Calculated properties

1. BaAu₂S₂ (I4₁/amd): DFT (r2SCAN) (remark: with most of the surface rearranged) elongation of the equilibrium morphology 1, flatness of the Wulff construction 1.32, surface area fraction of the dominant form on the equilibrium crystal shape 58 %, Wulff-averaged surface energy 0.46 J/m2, formation energy of a 5 nm nanoparticle -0.995 eV atom⁻¹, sphericity Ψ of the equilibrium particle shape 0.90